Computed values

pristine cobalt (0001) substrate, surface Co atom (bonded to 9 Co, and to N of the adsorbate; 0.2 Å above the adsorbate-free surface's top heavy atom) beside intact adsorbed NF3, coverage 1.19 per nm² | PBEsol ΔSCF on r2SCAN+rVV10 geometries (remark: its lab check passed, but had no case like this; at best metastable, as a reacted form is lower; about the mean of a spin-split line) | Co 2p3/2 chemical shift referenced to the substrate's own Co 2p3/2 line -0.10 eV